Simulation summary

LAK on r2SCAN geometries predicts that In2O3 (Ia-3) with Ge on 6.25% of the In sites (1.9×10²¹ cm⁻³) (periodic array of neutral dopants, site beside 6 O, at the undoped r2SCAN lattice, site symmetry -3, no spin-orbit coupling) (remark: the same calculation in HSE06 missed its lab check; another form is close in energy, and other methods may prefer it) has a Fermi level above the valence band edge of 3.442 eV, a rise of the absorption edge of 1.553 eV, an optical effective mass of the electrons of 0.464 m_e and a unscreened plasma energy of 2.38 eV. HSE06 on r2SCAN geometries predicts that InGaZnO$_{4}$:Ge (R3m, 25% substitution on the In site, [Ge] = 3.1×10²¹ cm⁻³) (Ga/Zn layer-ordered crystal, periodic neutral dopants, pristine r2SCAN cell, no SOC) (remark: this method missed its lab check) has a Fermi level above the valence band edge of 4.474 eV, a rise of the absorption edge of 1.485 eV, an optical effective mass of the electrons of 0.614 m_e and a unscreened plasma energy of 2.62 eV.